{"compound": "AgIrSbO6", "space_group": "P-31c", "system": "(10-10) slab, terminated by half a layer of Ag2O4, with IrSb beneath", "method": "r2SCAN meta-GGA", "γ_surf [J/m²]": 1.06}